P on Ta's site in amorphous Ni50Ta50 (mean over sites) was studied in RPBE on r2SCAN geometries (remark: not checked against measurements; a learned potential made the glass; only 2 sites gave a value; sites were chosen for an easy hop of the host's atom), where its migration energy for exchange with a neighbouring Ta vacancy equals 0.79 eV.

Be on Ta's site in amorphous TaC (mean over sites) was studied in r2SCAN meta-GGA (remark: not checked against measurements; a learned potential made the glass; some hops don't start from their lowest state; only 2 sites gave a value; sites were chosen for an easy hop of the host's atom), where its migration energy for exchange with a neighbouring Ta vacancy equals 0.26 eV.

Ta-site Pd in amorphous TaC (mean of the per-site values) was studied in PBEsol on r2SCAN geometries (remark: not checked against measurements; a learned potential made the glass; some hops end in hardly any well; sites were chosen for an easy hop of the host's atom), where its migration energy for exchange with a neighbouring Ta vacancy equals 0.82 eV.

Within r2SCAN meta-GGA, Ta-site Bi in amorphous TaC (mean of the per-site values) (remark: not checked against measurements; a learned potential made the glass; some hops don't start from their lowest state; only 2 sites gave a value; sites were chosen for an easy hop of the host's atom) is found to have a migration energy for exchange with a neighbouring Ta vacancy of 0.83 eV.